Compound, System, Functional, Remark, "E(+6/+5) − Ev, orthorhombic HfO₂ [eV]"
O vacancy with 2 N in place of 2 O beside it near the interface of orthorhombic HfO2(100) on amorphous SiO2, 0.7 Å into the orthorhombic HfO2 from interface 1, HISS, one site in one model; a metastable level in HSE06; involves a charge at which two N have bonded as N2 or its anion; includes a wider rearrangement of the stack; its depth differs with its charge; the same calculation in HSE06 missed its lab check, 2.19